Computed values

Within DFT-HSE06, Ga2GeO5 [Cmcm] is found to have a calculated least direct gap of 4.69 eV and a calculated band gap with spin-orbit coupling of 4.49 eV.

Sc3CdC2 [P6_3/mmc] was studied in DFT-r2SCAN, where its density equals 4.37 g/cm³, its energy above competing phases equals 12 meV/atom, its cohesive energy equals 5.27 eV/atom and its states at Fermi level equals 0.31 per eV per atom.

Pd15AuSb4 [P4/mmm] was studied in DFT-r2SCAN, where its density equals 11.74 g/cm³, its energy above competing phases equals 28 meV/atom, its cohesive energy equals 4.09 eV/atom and its states at Fermi level equals 0.33 per eV per atom.

Within r2SCAN+rVV10, a neutral missing Hg atom in Ag2HgSnTe2Se2 [C2] (Hg-rich) is found to have a formation energy of 1.2 eV.